At the PBEsol on rescaled r²SCAN geometries level, a freestanding (0001) thin film (t = 1.03 nm) of Al3 Pd2 (P-3m1) (10-atomic-layer slab, both surfaces Al-terminated, unrelaxed spacing of 1.02 Å to the subsurface Pd layer, T = 300 K, transport along [11-20]) (remark: not checked against measurements) shows a ballistic conductance per width of 6.98 G₀/nm, a ballistic conductance per cross-sectional area of 0.525 ×10¹⁵ S/m², a ratio to the bulk's ballistic conductance per area of 0.941 and a ratio to the bulk's conductivity (at the same constant relaxation time) of 0.985.
According to HSE06 ΔSCF on r²SCAN geometries, the Cu–Al complex (Cu(i)–Al(Hf)) in monoclinic HfO2 (charge -2, atom: O with 1 Al at 1.87 Å, 1 Cu at 2.01 Å and 2 Hf at 2.13 to 2.16 Å, 1.9 Å from the defect) (remark: such values missed their lab check) has a core-level O 1s binding-energy shift (relative to the same site in the perfect crystal) of -0.64 eV and a core-level O 1s binding-energy shift (relative to the mean over O's sites in the perfect crystal) of -0.90 eV.
According to LAK on r²SCAN geometries, an O atom (bonded to 3 In; 3.35 Å from the defect) at interstitial H (charge +1; as a hydroxyl; nearest metals In at 2.5 Å, In at 2.6 Å, In at 2.6 Å, In at 3.0 Å and In at 3.4 Å) in In2O3 in the amorphous phase (remark: such values missed their lab check; a learned potential made the glass) has a quadrupole coupling C_Q of ¹⁷O of 5.56 MHz.
According to harmonic transition-state theory on rev-vdW-DF2, H transfer to the surface (SiHCl3* → SiCl3* + H*) on the Si-terminated Mo3Si(110) slab with a preadsorbed N layer of 11.8 atoms nm⁻² (in-plane cell area 1.35 nm²) (remark: this method missed its lab check on clean surfaces' barriers; the surface itself rearranges; the layer rearranges into a lower form than its reference; the layer has a lower arrangement that the search missed; counts from the reactant's rearranged layer; may include a further rebuilding of the surface) has a log10 of the forward rate constant in s⁻¹ (200 °C) of 7.1, a log10 of the forward rate constant in s⁻¹ (300 °C) of 8.0 and a log10 of the forward rate constant in s⁻¹ (400 °C) of 8.6.
At the DD-r²SCAN level, Mo at an interstitial site in α-Al2O3 (R-3c) (net spin moment: 2 μB for charge +2, 1 μB for charge +1) shows a mass-weighted displacement ΔQ between the charge states (+2/+1) of 1.00 amu^½ Å and a largest displacement of an atom between the charge states (+2/+1) of 0.07 Å.
At the HSE level, the Cd–As complex (Cd(Ga)–As(N)) in alpha-GaN (0 charge state, S = 1/2, symmetry close to Cs) shows a net spin on all the As atoms of 0.49 electrons, a net spin on all the Cd atoms of 0.10 electrons, a net spin on all the Ga atoms of 0.04 electrons and a net spin on all the N atoms of 0.37 electrons.
According to r²SCAN+rVV10 on rescaled rev-vdW-DF2 geometries, C at a subsurface interstitial site of the Ni-terminated δ-phase Ni2Si(100) surface (axis convention b < a < c, θ(C) = 1.9 nm⁻², preferred site between 2.15 and 4.3 Å deep) (remark: the same calculation in rev-vdW-DF2 missed its lab check on pure metals) has an energy relative to C on the surface of 1.45 eV.
At the r²SCAN level, a freestanding (100) thin film (t = 1.28 nm) of Ni1 Si1 (Pnma) (conduction along [001] at 300 K, slab of 20 atomic layers cleaved to leave Si 0.87 Å above the underlying Ni plane on each face, ordered array of 5.4 Cl adatoms per nm² on the upper face) (remark: not checked against measurements) shows a ballistic conductance per width of 4.35 G₀/nm, a ballistic conductance per cross-sectional area of 0.264 ×10¹⁵ S/m², a ratio to the bulk's ballistic conductance per area of 0.525, a ratio to the bulk's conductivity (at the same constant relaxation time) of 0.272 and a ratio to the clean film's ballistic conductance (along the same crystal direction) of 0.690.